compound, symmetry, case, observed, method, remark, result
InAl2P2As, "Imm2, No. 44", "neutral As monovacancy, 30-atom cell", -, GGA-PBEsol, "doubtful: the moment doesn't fit the electron count, so bands are partly filled on this k-mesh", total magnetization of the cell 0.556 μB; largest local spin magnetic moment μ_spin 0.034 μB
β-Ge3N4(0001) surface, -, 4.6 Å film, -, PET-OMAD-S (machine-learned potential), -, surface energy 2.17 J m⁻²
Ge6SiC, P3m1, "(11-20) surface, 5.7 Å film", -, GGA-PBEsol, -, average DOS within approximately ±0.2 eV of the Fermi level 0.381 states/eV per atom
PtSTe, "P-3m1, No. 164", -, -, r²SCAN, -, average DOS within approximately ±0.4 eV of the Fermi level 0.388 states/eV per atom
ScInGa2O6, "P-3m1, No. 164", -, -, SevenNet-l3i5 (machine-learned potential), without LO-TO splitting, highest-frequency Γ mode without LO–TO splitting 630 cm⁻¹
AgCuS(010) surface, "Cmcm, No. 63", 6.7 Å film, -, r²SCAN, -, ionization potential (IP) 5.05 eV
Cu, -, "(110) thin film, about 9 Å thick, with Au for the outermost Cu", -, GGA-PBEsol, -, E_vac − EF 4.91 eV
calcite-type ScBO3, -, "N substituting for O, 16.7% N", -, TPSS, -, total magnetization of the cell 1 μB; largest local spin magnetic moment μ_spin 0.417 μB
CdGeI4, "Pm, No. 6", "free-standing 2D crystal, 2 layers", -, PBE+D3(BJ), -, cleaving energy 0.22 J m⁻²
diamond cubic Si, Fd-3m, -, band gap 1.11 eV (cubic), rVV10, -, calculated band gap Eg 0.69 eV
ZnSiN2(11-20) surface, "R-3m, No. 166", 8.5 Å film, -, HSE06@PBE, -, ionization potential (IP) 6.24 eV
GeBiSbTe4, "Cm, No. 8", "free-standing 2D crystal, 1 layer", "bulk GeBiSbTe4 (trigonal, R-3m): band gap 0.2 eV", r²SCAN, -, calculated band gap Eg 0.59 eV